DFT (r2SCAN) predicts that Hf2Ni2Rh4B (I4/mmm) has a G-modulus of 94.5 GPa, a Young's modulus E of 249 GPa, a Poisson's ratio of 0.32, a mass per unit volume of 12.3 g/cm^3, a bulk modulus −V(∂P/∂V) of 231 GPa and a universal elastic anisotropy (AU) of 0.12. r2SCAN+U predicts that V3Si2O8 (Pc) has a G-modulus of 98.8 GPa, a Young's modulus E of 252 GPa, a Poisson's ratio of 0.27, a mass per unit volume of 4.25 g/cm^3, a bulk modulus −V(∂P/∂V) of 185 GPa and a universal elastic anisotropy (AU) of 0.12. DFT (r2SCAN) gives Sc6AsSe2S3 (C2/m) a G-modulus of 56.0 GPa, a Young's modulus E of 141 GPa, a Poisson's ratio of 0.26, a mass per unit volume of 4.36 g/cm^3, a bulk modulus −V(∂P/∂V) of 95.9 GPa and a universal elastic anisotropy (AU) of 0.90. DFT (r2SCAN) predicts that Sr2NiAu (Amm2) has a G-modulus of 20.4 GPa, a Young's modulus E of 51.9 GPa, a Poisson's ratio of 0.27, a mass per unit volume of 6.46 g/cm^3, a bulk modulus −V(∂P/∂V) of 38.2 GPa and a universal elastic anisotropy (AU) of 0.24.